DFT results

compound  symmetry  system  theory  remark  result
Gd3NbO7  Cmcm  (011) surface  HSE06, as a correction to r2SCAN+rVV10  the crystal distorts in a learned potential  ionization energy (HSE06) 6.98 eV; electron affinity χ calculated with HSE06 2.68 eV
(0001)-oriented LiBaTeI surface  P-3m1, no. 164  against: InP  HSE06, as a correction to r2SCAN+rVV10  -  ionization energy (HSE06) 6.66 eV; electron affinity χ calculated with HSE06 3.29 eV
BiO(AsO4)  C2/c, no. 15  (11-2) facet  HSE06, as a correction to r2SCAN+rVV10  -  ionization energy (HSE06) 8.59 eV; HSE06 electron affinity of the most stable surface 6.18 eV
(10-13)-oriented RbNaLiCuTe2 surface  P3m1, no. 156  -  HSE06, as a correction to r2SCAN+rVV10  from the mean of two faces 0.3 eV apart; about 1.4 eV less on a face of like energy; a learned potential puts a cut that couldn't be used 0.06 J/m² lower  ionization energy (HSE06) 3.99 eV; HSE06 electron affinity of the most stable surface 1.77 eV
(010)-oriented SrNb2O6 surface  Pbcn, no. 60  against: SiC  HSE06, as a correction to r2SCAN  -  ionization energy (HSE06) 8.42 eV; electron affinity χ calculated with HSE06 2.94 eV
Sb(SO4)F3  P213  (110) surface  HSE06, as a correction to r2SCAN+rVV10  -  ionization energy (HSE06) 10.95 eV; HSE06 electron affinity of the most stable surface 5.54 eV
BiInF8  P21/c  (100) surface  HSE06, as a correction to r2SCAN+rVV10  -  ionization energy (HSE06) 12.22 eV; HSE06 electron affinity of the most stable surface 7.31 eV
(001)-oriented Na2SrTeI2 surface  P4/nmm, no. 129  -  HSE06, as a correction to r2SCAN+rVV10  -  ionization energy (HSE06) 4.96 eV; electron affinity χ calculated with HSE06 2.41 eV
(001)-oriented Cs2Te surface  Pnma, no. 62  -  HSE06, as a correction to r2SCAN+rVV10  about 0.8 eV more on a face of like energy  ionization energy (HSE06) 3.25 eV; HSE06 electron affinity of the most stable surface 0.45 eV
(001)-oriented CaBi6O4(PO4)4 surface  P-1, no. 2  against: InP  HSE06, as a correction to r2SCAN  about 1.2 eV more on a face of like energy  ionization energy (HSE06) 6.58 eV; electron affinity χ calculated with HSE06 1.64 eV
(100)-oriented ScClF2 surface  P4/mmm, no. 123  -  HSE06, as a correction to r2SCAN+rVV10  about 0.5 eV more on a face of like energy  ionization energy (HSE06) 10.31 eV; HSE06 electron affinity of the most stable surface 4.43 eV
Zn9O8(OH)F  Pnma  (100) surface  HSE06, as a correction to r2SCAN+rVV10  -  ionization energy (HSE06) 9.13 eV; electron affinity χ calculated with HSE06 6.41 eV